Computed values

Within GGA-PBEsol, Pt3Pd2Fe4 [Fmm2] (remark: doubtful: the cell and its end members may not have kept one structure) is found to have a mixing energy relative to Fe4Pd5 and Fe4Pt5 in the I4/mmm structure of -5.791 meV atom⁻¹.